Computed values

Task: estimate the r2SCAN result for WTeS (#186) (elements: S and W) (remark: another defect is cheaper).
Answer: formation energy E_f of the most favorable S–W swap defect 10.09 eV